Calculated properties

HfNb5Pd2 (space group Immm, orthorhombic), biaxially strained by +2% in the (100) plane by HSE06 -> calculated energy band gap 0.0 eV